{"formula": "zincite (ZnO)", "case": "(Cu_Zn–V_Zn) defect complex, charge -1, spin 1, about Cs symmetry, nucleus: Zn with 4 O at 1.95 to 2.02 Å, 3.26 Å from the atom with the most spin, mean of 2 alike", "xc": "PBEsol on HSE06 geometries", "remark": "the isotropic part lacks core polarization", "isotropic part of the zinc-67 hyperfine coupling [MHz]": -1.98, "⁶⁷Zn dipolar hyperfine coupling T (A∥ = a_iso + 2T) [MHz]": 0.42}
{"formula": "cleavage of hydrogen from surface-bound Nb(CH₃)₂, with Nb(CH₂)(CH₃) and H both staying adsorbed, on NbSi₂(101̄2) terminated by silicon", "xc": "harmonic transition-state theory on RPBE//rev-vdW-DF2", "remark": "a bond is so stretched that an adsorbate may be little more than its pieces", "log10 of the rate constant of the forward reaction in s⁻¹ at 200 °C": 4.3, "log10 of the rate constant of the forward reaction in s⁻¹ at 300 °C": 5.8, "log10 of the rate constant of the forward reaction in s⁻¹ at 400 °C": 6.8}
{"formula": "the fcc Cu(001) / Al-terminated CsCl-type RuAl(001) junction", "case": "listed from the bottom up, matched at 13:10 surface cells, strained by up to 1.7%, each crystal's close-packed rows turned from the last one's by 15°", "xc": "r²SCAN + Landauer transport", "remark": "this method missed its lab check on sharp joins of pure metals; an idealized interface", "area-normalized resistance [fΩ m²]": 1.07, "mean reflection coefficient for electrons arriving from the bottom Cu layer [%]": 52.9, "mean interface reflection probability for electrons from the upper RuAl [%]": 57.8, "Landauer–Büttiker conductance per unit area [×10¹⁵ S/m²]": 0.5170}
{"formula": "rock-salt GaN doped with 16.7 at.% Yb (cation basis)", "case": "zero stress, one Ga₄₀Yb₈N₄₈ special quasirandom structure (SQS)", "xc": "DFT-LDA", "remark": "not checked against measurements", "lattice constant a [Å]": 4.300}
{"formula": "fourth transition state in the aqueous cleavage of the Si-N bond of Si(NH2)3-NHSiH3 (a cluster model of silicon nitride) by OH⁻ with N(CH3)4⁺", "case": "3 further explicit waters, etchant at 1 mol/L, its parts already together, associative path; at this point: H transfer", "xc": "ωB97M-V/SMD//B3LYP-D4", "Si–N(leaving group) Wiberg bond index": 0.44, "IAO partial charge of the central Si [e]": 1.70, "leaving-nitrogen IAO charge [e]": -0.96}
{"formula": "a-InGaZnO₄ (cooling rate 3 K/ps)", "case": "Ga atom (bonded to 4 O; 2.72 Å from the defect) at an O vacancy (charge +2; the missing O was bonded to 3 Ga; nearest metals Ga at 1.7 Å, Ga at 2.1 Å, Ga at 2.7 Å, Ga at 2.7 Å and In at 3.3 Å)", "xc": "r²SCAN", "remark": "not checked against measurements; a learned potential made the glass; includes a lasting rearrangement of the glass; without the cell's charged background, about 0.2 eV higher per unit of positive charge; with the core hole its sign may differ", "initial-state contribution to the Ga 1s binding energy shift from the average over Ga atoms in the defect-free film [eV]": 0.02, "Ga 1s BE shift (initial state only, same atom, defective minus pristine) [eV]": 0.06}
{"formula": "reaction H2* → 2 H* on Al/Ni-terminated NiAl(110) precovered with 7.5 Cl per nm²", "case": "lateral cell area: 0.94 nm²", "xc": "rev-vdW-DF2", "remark": "this method missed its lab check on clean surfaces' barriers; it binds differently on the clean surface", "ETS(covered) − ETS(clean), both relative to the gas phase [eV]": -0.28}
{"formula": "one Ru atom replacing one Si atom 4.5 Å under the Si-terminated (011) face of IrSi", "case": "b < a < c setting", "xc": "RPBE on rescaled rev-vdW-DF2 geometries", "remark": "the same calculation in rev-vdW-DF2 missed its lab check on pure metals; a whole plane shifted sideways, so it may depend on the slab's size", "E_f(Ru_Si) with respect to solid Ru and Si [eV]": 3.02}